Simulation summary

TiSnPtS6 (P3m1) / MS0 / hole effective mass (harmonic mean over directions) 1.525 m_e
SrNiO3 (P63mc) / WC / hole effective mass (harmonic mean over directions) 3.791 m_e
LiLaSe2 (R-3m) / r2SCAN / hole effective mass (harmonic mean over directions) 0.897 m_e / polycrystalline shear modulus in the Voigt-Reuss-Hill approximation 19.46 GPa / Hill Young's modulus EH 49.98 GPa / single-crystal elastic constant C11 81.05 GPa / single-crystal elastic constant C12 28.80 GPa
As2SeOBr2 (Pm) / r2SCAN+D3(BJ) (remark: doubtful: two programs disagree under rVV10) / hole effective mass (harmonic mean over directions) 1.153 m_e
NaLa2TlSe4 (P2/m) / PBEsol / hole effective mass (harmonic mean over directions) 0.333 m_e
C3H9ClSi (P21/m), pressure: 4 GPa / GLLB-SC / hole effective mass (harmonic mean over directions) 1.620 m_e
C2H8N6NiS2 (P21/c), pressure: 1 GPa / rVV10 (remark: doubtful) / hole effective mass (harmonic mean over directions) 4.671 m_e
CdPb4Se5 (I4/mmm), under biaxial strain of +2% in the (110) plane / rSCAN / hole effective mass (harmonic mean over directions) 0.232 m_e / elastic strain energy 8.125 meV per atom / mean biaxial stress (tension positive) 2.189 GPa